Simulation summary

Calculations on Heusler Ni₂TiIn with DFT (r2SCAN) yield a reflectance at 450 nm of 55 %, a reflectance at 550 nm of 47 %, a reflectance at 633 nm of 52 % and a reflectance at 650 nm of 52 %. Calculations on K₂MnBr₄Cl₂ (I4/mmm, tetragonal) with r2SCAN+U+rVV10 yield an ab-plane hole mass of 0.70 m0. Calculations on Hf₂IrCu (P2₁/m, monoclinic) with DFT (r2SCAN) yield an optical dielectric constant (real part, 633 nm) of -0.34 and an optical dielectric constant (imaginary part, 633 nm) of 19. Calculations on TiRuRh2 (P4/mmm) with DFT (r2SCAN) yield an optical dielectric constant (real part, 633 nm) of 0.92 and an optical dielectric constant (imaginary part, 633 nm) of 42. With r2SCAN+rVV10, we obtain for Ba₂InSbTe₅ (Cmc2₁, orthorhombic) an average Bader charge of Ba of 1.41 e, an average Bader charge of In of 0.79 e, an average Bader charge of Sb of 0.68 e and an average Bader charge of Te of -0.86 e. Calculations on Ba4ScNb3O12 (Im-3m) with DFT (r2SCAN) yield a net magnetization of 0.0 Bohr magnetons per atom. With DFT (r2SCAN), we obtain for BaSr2WO6 (P21/c) an occupation n_5p per Ba atom of 5.8, a normalized first moment of the occupied Ba 5p projected density of states about the VBM of -10.68 eV, an occupation n_5d per W atom of 3.0, a normalized first moment of the occupied W 5d projected density of states about the VBM of -3.82 eV, an occupation n_2p per O atom of 5.1 and a normalized first moment of the occupied O 2p projected density of states about the VBM of -1.80 eV. With DFT (r2SCAN), we obtain for Ca₃Pd₃Ga₈ (C2/m, monoclinic) an absorptive part of the interband relative permittivity at 0.5 eV of 73, an absorptive part of the interband relative permittivity at 0.75 eV of 55, an absorptive part of the interband relative permittivity at 1 eV of 48, an absorptive part of the interband relative permittivity at 1.25 eV of 40, an absorptive part of the interband relative permittivity at 1.5 eV of 28 and an absorptive part of the interband relative permittivity at 2 eV of 23.